Computed values

Task: estimate the ωB97M-V//r2SCAN+rVV10 result for the ligand transfer F* + HI → I* + HF, which hands I to a top Al atom (originally bonded to 2 O and 2 F) on F-terminated α-Al2O3(0001) (10.2 F/nm²) (1.37 nm² supercell) (remark: not checked against measurements; the starting site has a lower form).
Answer: adsorption energy of the reactant in the initial state, negative when bound -0.34 eV, E_rxn, isolated reactants to isolated products 0.24 eV, ΔE from separated reactants to adsorbed products, prior to desorption 0.06 eV and energy of the desorbed gaseous product relative to its adsorbed state 0.17 eV

Q: What does r2SCAN+rVV10 give for the reaction Si-N-H* + AlCl3 → Si-N-AlCl2* + HCl (next cycle's ligand exchange; following N-H* + SiCl4 → N-SiCl3* + HCl and then N-SiCl3* + NH3 → N-SiCl2(NH2)* + HCl and then N-SiCl2(NH2)* + NH3 → N-SiCl(NH2)2* + HCl and then N-SiCl(NH2)2* + NH3 → N-Si(NH2)3* + HCl; the grafted Si is bonded to one NH of the surface) on (0001) face of β-Si3N4 bearing 6.0 NH2 and 6.0 NH per 100 Å² (cell area 1.50 nm²) (remark: not checked against measurements)?
A: The pre-reaction adsorption energy (negative = energetically favorable) is -2.48 eV, the E(separated products) − E(separated reactants) is -1.32 eV, the reaction energy ΔEr before product desorption, referenced to the separated reactants is -1.73 eV and the energy change on desorption of the product molecule (adsorbed → gas) is 0.41 eV.

Q: What does r2SCAN+rVV10 give for the etch step (*O)3SiF + Cl2(g) → (*O)2SiClF + *OCl (Cl2 breaking the Si-O back bond) on a-SiO2 with 4.1 surface OH sites per nm² (1.45 nm² slab cell, reaction at the Si with starting bonds of 1.59 Å to F and 1.60, 1.63 and 1.63 Å to O, of which the 1.63 Å one is cleaved) (remark: not checked against measurements; one patch of a glass that a learned potential made; one site of one small amorphous model; the reference surface relaxed to a lower form; the surface is metastable, as it has a lower form)?
A: The energy of adsorption before reaction (negative = favourable) is -0.44 eV, the ΔE (separated reactants → product) is 0.38 eV and the relative energy of the product at the best site found (separated reactants as zero) is -0.04 eV.

Task: estimate the RPBE//r2SCAN+rVV10 result for the etch step *ZrBr2 + HBr(g) → *ZrBr2-Br + H (on 1 O), where Br is shared with Zr (HBr splitting its H-Br bond; once the site has reacted with 2 HBr) on bare monoclinic ZrO2(001) slab (cell area 1.07 nm²) (remark: not checked against measurements; the surface is metastable, as it has a lower form).
Answer: energy of adsorption before reaction (negative = favourable) 0.17 eV

Task: estimate the r2SCAN+rVV10 result for the reaction Ge2H6(g) → GeH3* + GeH3* (dissociative adsorption) at two neighbouring atoms of a step's edge (bare Si and bare Si) on otherwise hydrogen-terminated Si(001) 2x1 surface with non-rebonded SB-type steps (4.73 nm² supercell) (remark: not checked against measurements).
Answer: ΔE_ads before reaction (negative if bound) -0.39 eV and reaction energy ΔE, separated reactants → product -2.43 eV

Task: estimate the HSE06-D3(BJ)//r2SCAN+rVV10 result for the reaction GeH3(g) + H* → GeH4(g) (abstraction by a radical) at a surface Ge atom next to Si on H-passivated Si(001)-2×1 (cell area 2.36 nm²) (remark: not checked against measurements).
Answer: pre-reaction adsorption energy (negative = energetically favorable) -0.33 eV, E(separated products) − E(separated reactants) -0.55 eV, reaction energy ΔEr before product desorption, referenced to the separated reactants -0.81 eV and energy change on desorption of the product molecule (adsorbed → gas) 0.25 eV

Q: What does ωB97M-V//r2SCAN+rVV10 give for the ligand transfer F* + SiI4 → I* + SiFI3, which hands I to a top Li atom (originally bonded to 5 F) on LiF(100) surface (1.18 nm² supercell) (remark: not checked against measurements)?
A: The adsorption energy of the reactant in the initial state, negative when bound is -0.52 eV, the ΔE from separated reactants to adsorbed products, prior to desorption is 0.23 eV and the net reaction energy including product desorption, relative to the separated reactants, for the lowest-energy surface form found is -0.16 eV.

Task: estimate the HSE06-D3(BJ)//r2SCAN+rVV10 with a ωB97M-V cluster correction result for the reaction SiH3(g) + H* → SiH4(g) (abstraction by a radical) at a surface C atom on H-covered diamond(110) (1.07 nm² cell) (remark: not checked against measurements).
Answer: ΔE_ads before reaction (negative if bound) -0.25 eV, energy of reaction between isolated reactants and isolated products 0.26 eV, energy of the adsorbed products relative to the separated reactants, before desorption -0.04 eV and energy needed to release the adsorbed product into the gas phase 0.30 eV

Q: What does HSE06-D3(BJ)//r2SCAN+rVV10 give for the etch step (*Ge)2(*GeH)Ge(SH) + H2O(g) → (*Ge)2(*GeH)Ge(OH) + H2S(g) (H2O replacing SH) on Ge(100)-(2×1), with one SH and one H on each dimer, and every SH on the same side of the row (at a site where one Ge atom starts bonded to S at 2.26, Ge at 2.45, Ge at 2.46, Ge at 2.50 Å, 1.28 nm² cell) (remark: not checked against measurements)?
A: The adsorption energy of the reactant in the initial state, negative when bound is -0.41 eV, the E_rxn, isolated reactants to isolated products is 0.66 eV, the E_rxn at the best site found, isolated reactants to isolated products is 0.57 eV, the ΔE from separated reactants to adsorbed products, prior to desorption is 0.28 eV and the energy of the desorbed gaseous product relative to its adsorbed state is 0.38 eV.

Q: What does RPBE//r2SCAN+rVV10 give for the ligand transfer O* + NbCl5 → O-NbCl4* + Cl*, which hands Cl to a top Ga atom (originally bonded to 3 O) on bare β-Ga2O3(010) (1.37 nm² cell) (remark: not checked against measurements; the surface is metastable, as it has a lower form)?
A: The adsorption energy of the reactant in the initial state, negative when bound is -1.39 eV.

Task: estimate the rev-vdW-DF2//r2SCAN+rVV10 result for the reaction N-H* + Ta(NtBu)(NEtMe)3 → N-Ta(NtBu)(NEtMe)2* + HNEtMe (first ligand exchange) on θ-TaN(0001) terminated by a full layer of NH at the sites of the next N layer (0.89 nm² supercell) (remark: not checked against measurements; its electronic state is in doubt).
Answer: ΔE_ads before reaction (negative if bound) -1.11 eV, energy of reaction between isolated reactants and isolated products -0.14 eV, energy of the separated products relative to the separated reactants, at the best site found -1.04 eV and energy of the adsorbed products relative to the separated reactants, before desorption -0.01 eV

Task: estimate the rev-vdW-DF2//r2SCAN+rVV10 result for the etch step HCl(g) → Cl (on 3 Au) + H (on 1 Au) (HCl breaking its H-Cl bond) on bare Au(111) surface (1.16 nm² supercell) (remark: not checked against measurements).
Answer: adsorption energy of the reactant in the initial state, negative when bound -0.18 eV and ΔE_rxn (separated reactants → product) 0.14 eV

Q: What does HSE06-D3(BJ)//r2SCAN+rVV10 give for the reaction SiH2Cl2(g) + H* → SiH2Cl* + HCl(g) (exchange with a surface group; the molecule's Cl atom bonds to the surface group's H atom, and the rest of the molecule stays on the surface) at a surface N atom on H-covered GaN(000-1) (H on three top atoms in four, 1.05 nm² cell) (remark: not checked against measurements)?
A: The ΔE_ads before reaction (negative if bound) is -1.98 eV and the energy of reaction between isolated reactants and isolated products is 0.11 eV.

Q: What does HSE06-D3(BJ)//r2SCAN+rVV10 give for the reaction N-AlMe2* + NH2 → N-AlMe(NH2)* + Me (ligand's substitution by a radical; following N-H* + AlMe3 → N-AlMe2* + CH4; the grafted Al is bonded to one N and one NH2 of the surface) on AlN(10-10) with NH2 on every surface Al and H on every surface N, one per atom (0.93 nm² supercell) (remark: not checked against measurements)?
A: The ΔE_ads before reaction (negative if bound) is -0.35 eV, the energy of reaction between isolated reactants and isolated products is -1.21 eV, the energy of the adsorbed products relative to the separated reactants, before desorption is -1.43 eV and the energy needed to release the adsorbed product into the gas phase is 0.22 eV.